Simulation summary

* the reaction Zr(CH3)2Cp2* + H* → Zr(CH3)Cp2* + CH4* on Al-terminated D023-ZrAl3(110): rev-vdW-DF2 (remark: this method missed its lab check; the barrier may be far too high, as the path may not begin at the reactant's lowest pose) ETS − EIS, with the reactants adsorbed separately as the initial state 0.77 eV
* atomic N adsorbed on bare tetragonal W2N(001), of the β-Mo2N type, coverage 0.68 per nm²: vdW-DF2 (remark: the surface is metastable, as it has a lower form) closest bonding distance of adsorbate N to surface W 1.99 angstrom
* bare Cu₂O(111) surface, C atom (in C3H9Si; bonded to 3 H and Si; one of 3 alike) of reacted SiHMe3 (split into C3H9Si (on O) and OH (with O from the slab, with no bond to the surface)), adsorbate coverage of 0.81 per nm²: PBEsol ΔSCF on r2SCAN+rVV10 geometries (remark: its lab check passed, but had no case like this; another termination may be more stable; the surface is metastable, as it has a lower form; includes a rearrangement of the slab; other products may be lower) C 1s core-level binding energy (CLBE, from the surface's pre-adsorption vacuum level, aligned to one measured peak) 289.46 eV
* bare GaN(10-10), Cl atom (in Cl4Si2; bonded to Si; one of 2 alike) of reacted Si2Cl6 (split into Cl4Si2 (on Ga and N) and 2 × Cl (on Ga)), coverage 1.01 per nm²: r2SCAN ΔSCF on r2SCAN+rVV10 geometries (remark: not checked against measurements; other products may be lower) Cl 2p3/2 binding energy shift relative to Cl bonded to Si in gas-phase Si₂Cl₆ -1.44 eV, initial-state term of ΔEB(Cl 2p3/2) relative to Cl attached to Si in Si₂Cl₆ gas -0.15 eV, final-state contribution to the Cl 2p3/2 core-level shift relative to Cl bonded to Si in gas-phase Si₂Cl₆ -1.29 eV
* SiH₃Cl adsorbate on a NiSi(111) slab with Ni/Si termination and 1.9 preadsorbed C5H5 per nm², surface cell area 1.54 nm²: optB88-vdW//rev-vdW-DF2 (remark: the same calculation in rev-vdW-DF2 missed its lab check on clean surfaces; an adsorbed state may be short-lived; the clean surface's cell may differ in width; it binds differently on the clean surface) change in adsorbate binding energy from the clean surface (positive = weakened, negative = strengthened) -0.04 eV
* 2H-MoTe2 (P63/mmc) with N on 6.25% of the Te sites (1.6×10²¹ cm⁻³), bulk layered crystal, periodic array of neutral dopants, at the undoped r2SCAN+rVV10 lattice, no spin-orbit coupling: r2SCAN on r2SCAN+rVV10 geometries (remark: not checked against measurements) E_K − Ec in the undoped host 0.139 eV, depth of the K hole valley below the top of the valence band in the undoped host 0.071 eV
* amorphous-phase In₂O₃, O atom (bonded to 4 In; 2.84 Å from the defect) at an O vacancy (charge +2; the missing O was bonded to 4 In; nearest metals In at 2.1 Å, In at 2.3 Å, In at 2.6 Å, In at 2.7 Å and In at 3.3 Å): LAK on r2SCAN geometries (remark: such values missed their lab check; a learned potential made the glass) ¹⁷O quadrupole coupling C_Q (eQV_zz/h) -2.79 MHz
* a-InGaO (In:Ga = 1:5), O atom (neighbours Ga at 1.84 Å (which has 4 O), Ga at 1.86 Å (5 O), Ga at 1.93 Å (4 O); 2.46 Å from the defect) at an O vacancy with two H 3.9 and 4.1 Å away (charge 0; as two H on metals; the missing O was bonded to 3 Ga; the metals nearest to the vacant site are Ga at 2.1 Å, Ga at 2.1 Å, Ga at 2.8 Å, Ga at 2.9 Å and Ga at 2.9 Å): LAK on r2SCAN geometries (remark: such values missed their lab check; a learned potential made the glass; includes a lasting rearrangement of the glass) ¹⁷O quadrupole coupling C_Q (eQV_zz/h) 4.65 MHz, quadrupolar asymmetry parameter ηQ 0.34
* ruthenium impurity at a Σ13 (320)/[001] symmetric tilt grain boundary in face-centered cubic copper, segregant areal density 1.45 nm^-2: DFT (r2SCAN) (remark: this method missed its lab check) strongest-binding-site segregation energy, relative to the most stable site in bulk Cu (negative if bound) -0.17 eV
* amorphous 1:2:1 indium-gallium-zinc oxide, O atom (bonded to 1 In, 2 Ga and 1 Zn; to 1 In and 2 Ga without the defect; 3.71 Å from the defect) at interstitial H (charge +1; as a hydroxyl; nearest metals Zn at 2.4 Å, Ga at 2.5 Å, In at 2.7 Å, Zn at 2.8 Å and Zn at 2.9 Å): DFT (r2SCAN) (remark: such values missed their lab check; a learned potential made the glass; the sign means little, as η is near 1) ¹⁷O quadrupole coupling C_Q (eQV_zz/h) 2.65 MHz, quadrupolar asymmetry parameter ηQ 0.95
* monoclinic HfO2 (P21/c), Ca on Hf's site next to a vacancy of O, charge -1, spin 1/2, on the O site with 3 Hf at a mean 2.08 Å, about C1 symmetry, nucleus: O with 3 Hf at 2.06 to 2.11 Å, 2.11 Å from the atom with the most spin: r2SCAN on HSE06 geometries net spin within the atom's Voronoi cell 0.053 electrons
* wurtzite beryllia (#186), As on the O site (As_O), 1 × 10²⁰ cm⁻³ neutral defects, each with 1 unpaired spin: r2SCAN + T-matrix and Boltzmann transport (remark: this method missed its lab check; leaves out scattering by the defect's spin or reorientation) average phonon-defect scattering rate at 3 THz due to the mass difference only 3.2 ns⁻¹, average phonon-defect scattering rate at 4 THz due to the mass difference only 16 ns⁻¹, average phonon-defect scattering rate at 6 THz due to the mass difference only 280 ns⁻¹, average phonon-defect scattering rate at 8 THz due to the mass difference only 150 ns⁻¹, average phonon-defect scattering rate at 12 THz due to the mass difference only 54 ns⁻¹, average phonon-defect scattering rate at 16 THz due to the mass difference only 77 ns⁻¹
* amorphous In-Ga oxide (In:Ga = 1:2), O atom (bonded to 2 Ga; 3.21 Å from the defect) at an O vacancy (charge +2; the missing O was bonded to 1 In and 2 Ga; nearest metals In at 2.1 Å, Ga at 2.2 Å, Ga at 2.4 Å, Ga at 3.0 Å and Ga at 3.7 Å): LAK on r2SCAN geometries (remark: such values missed their lab check; a learned potential made the glass; includes a lasting rearrangement of the glass) ¹⁷O quadrupole coupling C_Q (eQV_zz/h) -5.72 MHz
* anatase-based superlattice with TiO₂ and GeO₂ layers parallel to the (100) plane, 2 and 1 cation planes in turn, stress-free, space group Imma, the ideal anatase cell's axes: DFT (LDA) (remark: the same calculation in r2SCAN+rVV10 missed its lab check) soft-mode frequency ωs in the a direction 185 1/cm, soft-mode frequency (E ∥ b) 287 1/cm, soft-mode wavenumber along c 149 1/cm, proportion of the ionic dielectric response along a arising from the soft phonon 0.24, soft-mode fraction of the ionic dielectric tensor component ε_ion,bb 0.62, soft-mode dielectric strength normalised to the sum over all polar phonons (E ∥ c) 0.11
* amorphous In-Ga-Zn oxide (In:Ga:Zn = 3:1:2), O atom (bonded to 1 In, 1 Ga and 1 Zn; 2.95 Å from the defect) at an O vacancy (charge 0; the missing O was bonded to 3 In and 1 Ga; nearest metals In at 1.5 Å, Ga at 1.8 Å, In at 2.3 Å, In at 2.4 Å and Zn at 3.0 Å): DFT (r2SCAN) (remark: such values missed their lab check; a learned potential made the glass; it may ionize in a larger cell) ¹⁷O quadrupole coupling C_Q (eQV_zz/h) 5.90 MHz, quadrupolar asymmetry parameter ηQ 0.23
* divanadium nitride (#162), Sn solute, rich limits from the elemental reference phases or the onset of spontaneous vacancy formation, neglecting secondary compound phases: RPBE on r2SCAN geometries (remark: not checked against measurements) equilibrium Ea for interstitial diffusion from the ground-state site, V-rich 5.12 eV, equilibrium Ea for interstitial diffusion from the ground-state site, N-rich 6.39 eV